DFT results

[PBEsol] SnGeSi6 [Pmm2], +1.5% shear strain between [010] and [001]: lowest Γ-point phonon frequency excluding acoustic modes (imaginary reported as negative) = 68.27 cm⁻¹
[r2SCAN+D3(BJ)] TiSSe [P63mc], on the lattice of SnSSe (remark: without LO-TO splitting): top zone-centre optical mode = 305 cm⁻¹
[SevenNet-0+D3(BJ) (machine-learned potential)] GaAs, +2% biaxial strain in the (110) plane: elastic strain energy = 6.132 meV per atom, ⟨σ_∥⟩ (tension positive) = 2.123 GPa
[PBEsol] Sc₂S₂Se [Immm]: direction-averaged hole mass m_h (harmonic mean) = 0.307 m₀, Hill shear modulus = 36.20 GPa, polycrystalline Young's modulus (Hill) = 90.01 GPa, Poisson's ratio from the Hill-averaged bulk and shear moduli = 0.243, longitudinal acoustic velocity (polycrystalline average) = 5.509 km/s
[SevenNet-0 (machine-learned potential)] Ta₅V [P3̄m1]: Hill shear modulus = 17.19 GPa, polycrystalline Young's modulus (Hill) = 50.00 GPa, single-crystal elastic constant C11 = 215.4 GPa, single-crystal elastic constant C12 = 178.9 GPa, single-crystal elastic constant C13 = 168.5 GPa, single-crystal elastic constant C33 = 198.8 GPa
[mBEEF] Rb₂Cd₂OSe₂ [C2/m]: average electron effective mass = 0.26 m₀
[SCAN+rVV10] MoPt₃ [I4/mmm]: atomic volume = 14.7 Å^3/atom
[r2SCAN0] CaPtH4 [Immm]: computed energy gap = 2.81 eV
[r2SCAN] LiHfIrGe [F4̄3m]: atomic volume = 15.0 Å^3/atom
[PET-OMat-S+D3(BJ) (machine-learned potential)] Ga₃Al₂PAs₄ [R3m], -1.6% uniaxial strain along [11-20] (remark: without LO-TO splitting): top zone-centre optical mode = 384 cm⁻¹
[PET-OMat-S (machine-learned potential)] Ta₂W₂MoN₅ [P3m1]: compression modulus = 344 GPa
[PBEsol] B3As2Bi [P3m1]: lowest Γ-point phonon frequency excluding acoustic modes (imaginary reported as negative) = 76.81 cm⁻¹, isotropic average of the lattice thermal conductivity tensor at 300 K = 146.7 W m-1 K-1, κ_lat ⊥ c at 300 K = 195.4 W m-1 K-1, lattice thermal conductivity in the c direction at 300 K = 49.21 W m-1 K-1, average κ_L at 300 K (isotopically pure) = 150.8 W m-1 K-1
[PBEsol] AgHg2GaS4 [I-42m], +2% biaxial strain in the (001) plane, other dimensions held (remark: doubtful: the gap is so narrow that the bands may be crossed or inverted): computed direct gap E_g,dir = 0.033 eV
[r2SCAN] ScTlSSe [P6̄m2]: lowest Γ-point phonon frequency excluding acoustic modes (imaginary reported as negative) = 33.32 cm⁻¹, ε_∞ (isotropic average) = 8.395, long-wavelength index of refraction (isotropic average) = 2.897
[rVV10] Sn4Te4SSe3 [Cm]: a = 14.56 Å, length of lattice vector b = 8.467 Å, unit cell dimension c = 5.664 Å, ρ_calc = 5.969 g cm⁻³, mean distance to the closest neighbouring atom = 2.874 Å, β angle of the conventional unit cell = 92.47 deg
[SevenNet-0 (machine-learned potential)] Cu3Au-type Mn₃Ge: atomic volume = 12.2 Å^3/atom